Simulation summary

ordered In0.75Ga0.25Te in No. 160; r2SCAN+rVV10; net spin moment 0.00 μ_B/atom
KScTe2 in No. 227; r2SCAN+rVV10; net spin moment 0.00 μ_B/atom
HfIr5Ga2 in I4/mmm; r2SCAN meta-GGA; net spin moment 0.00 μ_B/atom
In3Pd4Sb5 in No. 215; r2SCAN meta-GGA; net spin moment 0.00 μ_B/atom
BCaFN2Sr in No. 62; r2SCAN meta-GGA; net spin moment 0.00 μ_B/atom
PbPd3Sn5 in No. 129; r2SCAN meta-GGA; net spin moment 0.00 μ_B/atom
rutile MoO2 in P42/mnm; r2SCAN+U; net spin moment 0.67 μ_B/atom
La6SnTe7 in P21; r2SCAN+rVV10; net spin moment 0.00 μ_B/atom
O8Sn3Zr in No. 18; r2SCAN meta-GGA; net spin moment 0.00 μ_B/atom
AsB2P in No. 26; r2SCAN+rVV10; net spin moment 0.00 μ_B/atom
B24Nb10TiV in No. 164; r2SCAN meta-GGA; net spin moment 0.00 μ_B/atom
Ca2HfO4 in No. 189; r2SCAN meta-GGA; net spin moment 0.00 μ_B/atom
O2SSeZr2 in No. 129; r2SCAN+rVV10; net spin moment 0.00 μ_B/atom
Re2OsGeAs6 in I4/mmm; r2SCAN+rVV10; net spin moment 0.00 μ_B/atom
hafnium oxysulfide in No. 129; r2SCAN meta-GGA; net spin moment 0.00 μ_B/atom
BaFe2La2O7 in No. 139; r2SCAN+U; net spin moment 0.00 μ_B/atom
C7GeSi6 in No. 146; r2SCAN meta-GGA; net spin moment 0.00 μ_B/atom
CuGa2Si3Th2 in No. 156; r2SCAN meta-GGA; net spin moment 0.00 μ_B/atom
O14PdPt3Sc4 in No. 53; r2SCAN meta-GGA; net spin moment 0.00 μ_B/atom
Ni2MnSi in Fm-3m; r2SCAN meta-GGA; net spin moment 1.07 μ_B/atom
FHf2MgN3 in No. 166; r2SCAN+rVV10; net spin moment 0.00 μ_B/atom
AuIrSn2 in No. 164; r2SCAN+rVV10; net spin moment 0.00 μ_B/atom
rubidium uranate in No. 139; r2SCAN+rVV10; net spin moment 0.00 μ_B/atom
K2Zn(SO4)2·6H2O in No. 14; r2SCAN meta-GGA; net spin moment 0.00 μ_B/atom